Computed values

We ran PBEsol on SiCO4 (No. 20) and found that its static dielectric constant is 5. When Sc3AlN (scandium aluminum nitride) (No. 221) is calculated with PBEsol, the volume is 17 Å³/atom.